{"compound": "C11H11BrO2S", "space_group": "P-1", "method": "r2SCAN+rVV10", "mean Bader charge (C) [e]": -0.07, "mean Bader charge (H) [e]": 0.09, "mean Bader charge (O) [e]": -1.38, "mean Bader charge (S) [e]": 2.65, "mean Bader charge (Br) [e]": -0.10}
{"compound": "Fe2Y2Si2C", "space_group": "C2/m", "method": "r²SCAN", "mean Bader charge (Y) [e]": 1.73, "mean Bader charge (Fe) [e]": -0.15, "mean Bader charge (Si) [e]": -0.82, "mean Bader charge (C) [e]": -1.52}
{"compound": "WTi", "space_group": "Pbcm", "method": "r²SCAN", "mean Bader charge (Ti) [e]": 0.87, "mean Bader charge (W) [e]": -0.87}
{"compound": "C13H17NO3SSe2", "space_group": "P-1", "method": "r2SCAN+rVV10", "mean Bader charge (C) [e]": 0.02, "mean Bader charge (H) [e]": 0.11, "mean Bader charge (O) [e]": -1.32, "mean Bader charge (N) [e]": -1.43, "mean Bader charge (Se) [e]": 0.01, "mean Bader charge (S) [e]": 3.19}